Calculated properties

- monoclinic Bi1 Sb1 Te3 (P2/m, #10), Zr-on-Sb substitution (Zr_{Sb}), an ordered alloy: r²SCAN+rVV10 QTAIM charge of the Zr atom with the defect in the +1 charge state 1.79 e